compound, space group, functional, ΔE_f [eV/atom]
La2Ni2Al, Cmmm, r²SCAN, -0.4
La2Ni3PtGa4, P-4m2, r²SCAN, -0.7
Ba2LaF7, Cm, r²SCAN, -4.3
BaLaBi2S6, P21/c, r2SCAN+rVV10, -1.4
CsCuTe, C2/m, r2SCAN+rVV10, -0.7
Sc2Mg2Fe, I4/mmm, r²SCAN, 0.0
Ir2CuZn3, Cmmm, r²SCAN, -0.2
Nb8V2Mo, C2/m, r²SCAN, 0.0
K2LaPuO4, P2/m, r²SCAN, -2.8
Ti6IrAs2, P-62m, r²SCAN, -0.8
CsAu2UI8, C2/m, r2SCAN+rVV10, -0.7
La2Pd4GaAl3, P-4m2, r²SCAN, -0.9